Computed values

HSEsol predicts that Mg23Sb2Se15S8 (P1) has a computed band gap of 1.69 eV.